{"compound": "NbNi6Si", "space_group": "P-6m2, no. 187", "method": "SevenNet-l3i5 (machine-learned potential)", "average volume per atom [Å^3/atom]": 11.6}